Si(100)-(2×1) slab with one OH at the same end of every dimer in a row and one H at the opposite end, O atom (in a molecule with no bond to the surface; bonded to H and C; donating an H bond to O) of intact adsorbed HCOOH, at a coverage of 0.85/nm² / r2SCAN ΔSCF on r2SCAN+rVV10 geometries (remark: not checked against measurements; at best metastable, as a reacted form is lower) / initial-state part of the O 1s shift (relative to O bonded to H and C in gaseous HCOOH) -0.45 eV
a-InGaZnO4 functionalized with OH at 6.9 groups/nm², surface Ga atom (bonded to 5 O; 4.4 Å below the adsorbate-free surface's top heavy atom) beside intact adsorbed Si2Cl6, at a coverage of 0.86/nm² / HSE06 ΔSCF on r2SCAN+rVV10 geometries (remark: its lab check passed, but had no case like this; one small patch, and a learned potential made the glass; the surface is metastable, as it has a lower form; at best metastable, as a reacted form is lower; a bond of the surface opens) / ΔBE(Ga 2p3/2) vs. the substrate peak -0.03 eV
Hf0.5Zr0.5O2 with the monoclinic P21/c structure and 6.25% cationic substitution by Ce, lattice-matched to the polar phase's (001) plane under -3% biaxial strain, own minimum-energy orientation, cation disorder from a single Hf15Zr15Ce2O64 SQS / r2SCAN+rVV10 / ECN of O 3.3 / average bond length lav of O 2.114 Å
aqueous Si-Ge scission with HF as the etching species (SiH(GeH3)F-GeH3 cluster for SiGe), 3 extra explicit H2O, [etchant] = 1 M, associative pathway / ωB97M-V/SMD//B3LYP-D4 (remark: this method missed its lab check) / reactant-complex free energy at 25 °C, referenced to the free reactants 27.2 kJ mol⁻¹ / first transition-state free energy with respect to infinitely separated reactants (silicon–fluorine bond formation and hydrogen transfer, 25 °C) 28.0 kJ mol⁻¹ / Gibbs free energy at 25 °C of adduct intermediate Int1 referenced to the infinitely separated reactants 23.4 kJ mol⁻¹ / G_rel(TS2) at 25 °C (Si–Ge bond rupture, isolated reactants = 0) 72.8 kJ mol⁻¹ / second-intermediate free energy referenced to the free reactants (bond broken, entering group bonded to the centre, 25 °C) 55.5 kJ mol⁻¹ / Gibbs free energy of TS3 (H transfer) relative to the separated reactants at 25 °C 78.6 kJ mol⁻¹
alpha-quartz SiO2 (P3221), Re on Si's site, charge -1, spin 2, about C2 symmetry, nucleus: O with 1 Si at 1.58 Å and 1 Re at 1.97 Å, 1.97 Å from the atom with the most spin, mean of 2 alike / HSE (remark: the ground state is unsure) / ¹⁷O principal hyperfine coupling constant (smallest in magnitude) 0.55 MHz / ¹⁷O HFC principal value Aii (second largest in magnitude) -4.60 MHz / ¹⁷O HFC principal value Aii (greatest in magnitude) -9.38 MHz / core-polarisation term of the isotropic ¹⁷O HFCC 3.43 MHz
amorphous indium gallium zinc oxide with an atomic ratio of In:Ga:Zn = 4:2:3, O atom (bonded to 1 In and 2 Ga; 3.87 Å from the defect) at interstitial H (charge -1; as a hydroxyl; nearest metals In at 2.3 Å, In at 2.5 Å, Zn at 2.5 Å, In at 2.6 Å and In at 2.8 Å) / r²SCAN (remark: such values missed their lab check; a learned potential made the glass; metals trap two of the electrons, and in HSE06 such forms are almost never as stable as charge +1) / ¹⁷O QCC (C_Q) 5.28 MHz / η (EFG) 0.35
dissociation of gaseous HfI into Hf and I atoms / ωB97M-V//ωB97X-D3(BJ) (remark: not checked against measurements; includes a large, rough spin-orbit shift; an atom's spin-orbit lowering may be too small) / dissociation energy at 0 K 3.34 eV
Al(C2H5)F2/NiAl(110) with mixed Al/Ni termination / r2SCAN+rVV10//rev-vdW-DF2 (remark: the same calculation in rev-vdW-DF2 missed its lab check) / Ead (negative = bound) -2.13 eV / formation energy ΔEf with respect to solid aluminum and gaseous CH4, HF and H2 -3.25 eV
rutile-type TiO2 with 1 Bi and 1 Ta substituted on the Ti sublattice per 8-formula-unit cell, most stable configuration found, cell and ions fully relaxed, Cm symmetry, ideal rutile axes (a ≤ b) / GGA-PBEsol (remark: not checked against measurements; undoped rutile TiO2 comes out much too soft; includes local shifts around the defects) / mean polar displacement Δ_Ti along a 0.089 Å / mean Ti polar displacement ⟨ub⟩ 0.089 Å / average polar shift of Ti in the c direction 0.035 Å
a-Al2O3 functionalized with OH at 7.2 groups/nm², Cl atom (bonded to Si; accepting an H bond from O) of intact adsorbed SiH2Cl2, at a coverage of 0.90/nm² / r2SCAN ΔSCF on r2SCAN+rVV10 geometries (remark: not checked against measurements; one small patch, and a learned potential made the glass; the surface is metastable, as it has a lower form; a bond of the surface opens) / ΔEB(Cl 2p3/2) relative to Si-bonded Cl in SiH2Cl2 gas -1.60 eV / Cl 2p3/2 initial-state shift vs. Si-bound Cl in SiH2Cl2(g) -0.63 eV / core-hole screening part of the Cl 2p3/2 CLS relative to Cl bonded to Si in an isolated SiH2Cl2 molecule -0.97 eV
Ni atom inserted into amorphous Al2O3, Fermi level at the middle of the band gap / DD-PBE0 on r2SCAN geometries (remark: not checked against measurements; a learned potential made the glass; this method may prefer other sites) / stable charge state q 2 e
the gas-phase reaction Co(vtms)(CO)2(NO) → Co(vtms)(CO)(NO) + CO, vtms: vinyltrimethylsilane / ωB97M(2)//PBE0-D3(BJ) (remark: this method missed its lab check; the functionals disagree widely; far from the other functionals) / bond dissociation enthalpy at 298 K 184.6 kJ mol⁻¹
monoclinic HfO2(010) slab contacted on both sides by TiN(001), with a surplus of 3.7 O atoms nm⁻², O atom (bonded to 1 Al at 1.84 Å and 2 Hf at 2.02 to 2.15 Å; bonded to the added Al; 4.1 Å into the monoclinic HfO2(010) from the electrode's outer plane) at Al on Hf's site (3.3 Å into the monoclinic HfO2(010) from the electrode's outer plane) in a stack / r2SCAN ΔSCF (remark: atoms' shifts narrowly missed their lab check; one small model of the interface; the shift's zero is unsure by a few tenths of an eV) / ΔBE(O 1s) vs. the defect-free m-HfO2(010) mean at 3–5.5 Å from the metal -0.36 eV
bare TiN(100), bis(cyclopentadienyl)ruthenium adsorbed, 1.16 nm² cell / r2SCAN+rVV10 / closest approach of the molecule's C to any surface Ti atom 3.05 Å / net Bader charge on the adsorbed molecule -0.03 e
GaN in the NaCl (B1) structure containing 12.5% zinc and 12.5% titanium on the metal sites, fully relaxed, single Ga36Zn6Ti6N48 SQS / r2SCAN+rVV10 / average AIM (Bader) charge of Ga 1.75 e / average AIM (Bader) charge of Ti 2.10 e / average AIM (Bader) charge of Zn 1.21 e / average AIM (Bader) charge of N -1.73 e
isolated system of one neutral fluorine atom and one neutral osmium atom, zero of energy at infinitely separated atoms, lowest electronic state obtained / scalar-relativistic r2SCAN (remark: not checked against measurements) / interaction energy ΔE_int at 0.5 Å 1001.2 eV / interaction energy ΔE_int at 0.6 Å 539.9 eV / interaction energy ΔE_int at 0.7 Å 297.5 eV
dissociation of adsorbed BHF2 into adsorbed BF2 and H on Mo(110) / optB88-vdW//rev-vdW-DF2 (remark: the same calculation in rev-vdW-DF2 missed its lab check) / intrinsic activation energy of the surface step, from the adsorbed reactant 0.20 eV / ETS − E(gas-phase reactant) -0.92 eV
an extra Sc atom in amorphous Si3N4, mean over cells' lowest sites / DD-PBE0 on r2SCAN geometries (remark: not checked against measurements; a learned potential made the glass; the guest binds to a flaw of the glass in some cells; charge or spin leaves the guest in some cells) / donor level (+/0) above Ev 3.23 eV
2-atom In cluster on bare NiSi(010), in the setting Pnma, whose b is the shortest axis, most stable isomer lying flat on the surface / r2SCAN+rVV10 (remark: the thin slab distorts; the surface is metastable, as it has a lower form) / shortest intracluster In–In distance 3.38 Å / distance to the nearest surface Ni atom 2.58 Å / net atomic charge summed over the cluster, Bader method 0.77 e / ms of the cluster (Hirshfeld, net) 0.0 μB / metal–support adhesion energy of the whole cluster, with the free cluster held in its adsorbed shape (positive if bound) 5.49 eV
loss of one Cl atom from adsorbed AlHCl2 to the surface, forming AlHCl* and Cl*, on Al-terminated RuAl(100) / r2SCAN+rVV10//rev-vdW-DF2 (remark: the same calculation in rev-vdW-DF2 missed its lab check) / intrinsic activation energy of the surface step, from the adsorbed reactant 0.92 eV / ETS − E(gas-phase reactant) -1.82 eV
β-Si3N4(10-10) with 4.5 NH2 and 4.5 NH per nm², band of the rock of NH2 bonded to Si (6 modes per cell), 1.3 nm² cell / GGA-PBEsol (remark: not checked against measurements; rough, from few k-points) / IR intensity per cell summed over both in-plane directions 990 km/mol
CaPdSn (Pnma), r2SCAN structure, axes b < a < c / PBEsol + Boltzmann transport with a constant mean free path (remark: the same calculation in r2SCAN missed its lab check) / initial slope dρ_H/dB of the ordinary Hall resistivity for B ∥ a at 295 K (negative if electron-like) 0.955 ×10⁻¹⁰ m³/C / ordinary Hall coefficient for B ∥ b and ωcτ ≪ 1 at 295 K (RH < 0 for electrons) -3.25 ×10⁻¹⁰ m³/C / ordinary Hall resistivity per unit field ρH/B at 295 K for weak B along c (negative for electron-like conduction) -3.86 ×10⁻¹⁰ m³/C / orientationally averaged weak-field ordinary Hall coefficient at 295 K -2.05 ×10⁻¹⁰ m³/C
InAl7N8 (Cm, No. 8), substitutional Bi impurity at the In site, chemically ordered alloy / r2SCAN with HSE06 band edges / zero-phonon line (ZPL) for electron capture at q = +2 2.64 eV / Franck–Condon shift for electron capture at charge +2 0.63 eV / average phonon energy ⟨ħω⟩ for electron trapping at a defect of charge +2 85 meV / Huang–Rhys factor (lower bound) for electron capture in the +2 charge state 7.4 / classical barrier height Eb for radiationless electron capture at defect charge +2 1.61 eV / spectral width of the emission at T = 300 K (e⁻ capture, initial q = +2) 0.57 eV
HfO2 (Pca21), interstitial Mg / r²SCAN / QTAIM charge of the Mg atom with the defect in the +2 charge state 1.72 e / QTAIM charge of the Mg atom with the defect in the 0 charge state 1.72 e